First-principles data

GGA-PBEsol run on SrF2 [Fm-3m], C1 (fluorite) structure, fully relaxed tensile deformation in the [110] direction (remark: past the first instability in r2SCAN) finished: true tensile stress at 30% strain = 10.5 GPa